Simulation summary

formula, symmetry, system, theory, result
ScHgZnAl, F-43m, on the lattice of ScAgZnAl, HSE, DOS within ~0.2 eV of EF 0.216 states/eV per atom; avg. Fermi velocity vF 5.396 10⁵ m/s
Sr2IrGa, R3m, -, WC+SOC, DOS within ~0.2 eV of EF 0.690 states/eV per atom